Computed values

F interstitial in 2:1:3 (In:Ga:Zn) amorphous In-Ga-Zn oxide (at a site where it rests at charge -1 as a fluoride ion, with F bonded to Zn at 2.08 Å, Zn at 2.08 Å, Zn at 2.37 Å, Fermi level at the conduction band minimum, against ½F2) was studied in r2SCAN meta-GGA (remark: a learned potential made the glass; not checked against measurements; one site in one model), where its formation energy in charge state -1 equals -2.75 eV.
Within r²SCAN+rVV10//rev-vdW-DF2, CH2C(O)O/Ru(10-11) (remark: the same calculation in rev-vdW-DF2 missed its lab check) is found to have a ΔE_f (vs. CH4(g), H2O(g), H2(g)) of 1.40 eV.
Within HISS, self-trapped holes (a peroxide at charge +2) in amorphous InGaZnO4 of low density (4.75 g/cm³) (on atoms within a few Å of an O site at the top of the valence band, originally bonded to Zn at 1.91 Å, Zn at 1.98 Å, In at 2.06 Å, Fermi level at the conduction band minimum, against the perfect film) (remark: a learned potential made the glass; not checked against measurements, and a related check on crystals missed; one site in one model) is found to have a formation energy in charge state +2 of 4.76 eV.
SiC/Mo(321) was studied in rev-vdW-DF2 (remark: this method missed its lab check), where its ΔE_f (vs. CH4(g), SiH4(g), H2(g)) equals -0.85 eV.
CN adsorbed on the Si-terminated NbSi2(10-12) surface was studied in RPBE//rev-vdW-DF2 (remark: the same calculation in rev-vdW-DF2 missed its lab check), where its ΔE_f (vs. CH4(g), NH3(g), H2(g)) equals 2.49 eV.
the cyclo-CCH2CH2CHCHCH2CH2CH adsorption structure on Ir(111) was studied in optB88-vdW//rev-vdW-DF2 (remark: the same calculation in rev-vdW-DF2 missed its lab check), where its formation energy relative to CH4(g) and H2(g) equals 6.29 eV.
Within RPBE//rev-vdW-DF2, atomic Co adsorbed on Co/Si-terminated CoSi(100) precovered with 6.8 SiCl per nm² (1.17 nm² cell) (remark: the same calculation in rev-vdW-DF2 missed its lab check on clean surfaces; the layer has a lower arrangement that the search missed) is found to have a formation energy with respect to Co(s) of -0.42 eV and a change in E_ads with respect to the pristine surface (positive = less strongly bound) of -1.38 eV.
Within rev-vdW-DF2, Mo((CH3)3CNH)((CH3)3CN)(NH) adsorbed on Mo/N-terminated β-Mo2N(001) (remark: this method missed its lab check) is found to have a ΔE_form (ref. Mo(s), CH4(g), NH3(g), H2(g)) of 2.59 eV.
Within RPBE, a surface vacancy in fcc Rh(100) (in a larger cell of 175 sites, ideal cut) (remark: not checked against measurements) is found to have a formation energy E_f, bulk reference of 0.62 eV.
SiN(C(CH3)(NCH3))(CH3) on NiSi(111) with mixed Ni–Si termination was studied in r²SCAN+rVV10//rev-vdW-DF2 (remark: the same calculation in rev-vdW-DF2 missed its lab check), where its ΔE_f [CH4(g)/NH3(g)/SiH4(g)/H2(g) reference] equals 2.24 eV.
Within HISS, O vacancy near the amorphous HfO2/amorphous Al2O3 interface (3.0 Å into the amorphous HfO2 from interface 2, at a site bonded to 2 Hf, Fermi level at the VBM of amorphous HfO2, against O2 molecules) (remark: one site in one model; not checked against measurements) is found to have a defect formation energy in charge state +1 of 2.20 eV and a defect formation energy in charge state 0 of 7.02 eV.
Within RPBE//rev-vdW-DF2, Co(CO)2(NO) adsorbed on Co/Si-terminated CoSi2(110) (remark: the same calculation in rev-vdW-DF2 missed its lab check) is found to have a formation energy relative to Co(s), CH4(g), H2O(g), NH3(g) and H2(g) of 5.57 eV.
BC adsorption on Ru/Si-terminated CsCl-type RuSi(110) was studied in rev-vdW-DF2 (remark: this method missed its lab check; the surface itself rearranges), where its ΔE_f (vs. BH3(g), CH4(g), H2(g)) equals 1.29 eV.